DFT results

Within r2SCAN, K3AgCl4 (Pm-3m) (remark: doubtful: it includes the strain energy of another functional's geometry) is found to have a mixing enthalpy with respect to Fm-3m AgCl and Fm-3m KCl of 56.82 meV atom⁻¹. Within PBE, KAgCl2 (P4/mmm) (remark: doubtful: the cell and its end members may not have kept one structure) is found to have a mixing enthalpy with respect to Fm-3m AgCl and Fm-3m KCl of 65.66 meV atom⁻¹.